According to r2SCAN with a full core hole, an O atom (neighbours In at 2.06 Å (which has 6 O), In at 2.08 Å (4 O), In at 2.16 Å (5 O)) in amorphous oxide with a metal composition of In:Ga:Zn = 2:1:2 (sample 7, generated by quenching, no defect introduced, smeared by 1 eV, energy axis anchored to the peak position measured for ZnO) (remark: such values missed their lab check; a learned potential made the glass) has a photon energy at which the O K-edge absorption cross section first reaches 0.25 Mb of 531.28 eV, an E_centroid (O K-edge XAS, 528–548 eV) of 538.22 eV, an energy of the 1st of 2 peaks in the oxygen K-edge X-ray absorption spectrum of 532.7 eV and an O K-edge absorption peak energy (2nd of 2 peaks) of 536.0 eV.

At the r²SCAN level, a Ga atom (bonded to 5 O; 2.53 Å from the defect) at interstitial H (charge +1; as a hydroxyl; nearest metals Ga at 2.4 Å, Ga at 2.5 Å, Ga at 2.9 Å, Ga at 3.0 Å and Ga at 3.0 Å) in amorphous Ga-Zn oxide (Ga:Zn = 5:1) (remark: such values missed their lab check; a learned potential made the glass) shows a ⁷¹Ga C_Q of -12.6 MHz and an asymmetry ηQ of the quadrupole coupling tensor of 0.31.

At the r2SCAN+rVV10//rev-vdW-DF2 level, the reaction Si2H6* + F* → SiH3SiH2* + HF* on Si-terminated tetragonal MoSi2(112) precovered with 14.5 F per nm² (1.24 nm² cell) (remark: the same calculation in rev-vdW-DF2 missed its lab check on clean surfaces' barriers; the surface itself rearranges; an adsorbed state may be short-lived; the layer rearranges into a higher form than its reference, and a lower one may exist; the layer has a lower arrangement that the search missed; the barrier may be too high, as the path starts above the reactants' lowest state; may include a further rebuilding of the surface) shows an Ea,rev (from separately adsorbed products) of 1.35 eV.

According to r2SCAN on HSE06 geometries, interstitial Fe in alpha-germanium (at the measured lattice, charge +1, spin 3/2, about C3v symmetry, nucleus: Fe with 10 Ge at 2.52 to 2.92 Å, part of the defect and with the most spin) has an atomic spin population (Voronoi partitioning) of 2.770 electrons.

According to HISS, a Sc-for-Hf substitution paired with a vacancy on the O sublattice in ordered Hf0.5Zr0.5O2 (space group Pc, #7) (O site, CN = 2 Hf + 2 Zr, ⟨d⟩ = 2.19 Å, M = 1 μB (q = -2) and 0 μB (q = -3), metastable geometry for q = -3) (remark: the pair isn't bound at some charges; the host also self-traps holes; such values missed their lab check) has a 0 K emission peak width (FWHM) for capture of a VBM hole by the -3 charge state of 0.49 eV.

According to r2SCAN+rVV10//rev-vdW-DF2, HI on Rh(111) at an initial Cp coverage of 1.9 nm⁻² (cell cross-section 1.57 nm^2) (remark: the same calculation in rev-vdW-DF2 missed its lab check on clean surfaces; an adsorbed state may be short-lived; the clean surface was searched harder than the layer; the slab's lower magnetic state isn't used; the clean surface's cell may differ in width) has a coverage-induced change in adsorption energy from the clean surface (positive if weaker) of 0.15 eV.

At the PBEsol at r2SCAN's lattice level, a N-for-O substitution paired with a Zn-for-In substitution in c-indium sesquioxide (charge -1, C1 symmetry, local vibrational mode: the only one, mainly a stretch of In-N) (remark: its lab check passed, but had no case like this) shows a harmonic vibrational frequency of 646 cm-1.

According to HSE, Hf on Si's site next to interstitial O in α-quartz SiO2 (space group P3221) (charge +2, spin 1, about C1 symmetry, nucleus: O with 1 Si at 1.62 Å and 1 Hf at 1.93 Å, 2.57 Å from the atom with the most spin) has a ¹⁷O principal hyperfine coupling constant (smallest in magnitude) of -1.98 MHz, a ¹⁷O A-tensor eigenvalue of intermediate magnitude of -2.38 MHz, a largest-magnitude principal value of the ¹⁷O hyperfine tensor of -10.4 MHz and a core contribution to the ¹⁷O Fermi contact term of 2.08 MHz.